Simulation summary

We ran r2SCAN meta-GGA on ZrSeS₂ (space group P2₁/m) and found that its r2SCAN high-frequency relative permittivity is 7.62.
When BaSO4 (space group P-1) is calculated with r2SCAN meta-GGA, the r2SCAN high-frequency relative permittivity is 2.80.
We ran r2SCAN meta-GGA on V₂O₅ (space group C2/m) and found that its r2SCAN high-frequency relative permittivity is 4.81. When V2O5 (Pmmn) is measured, the electronic permittivity is 4.
When NaCl-type CsF is calculated with r2SCAN meta-GGA, the r2SCAN high-frequency relative permittivity is 2.31. Measurements on it find an electronic permittivity of 2.16.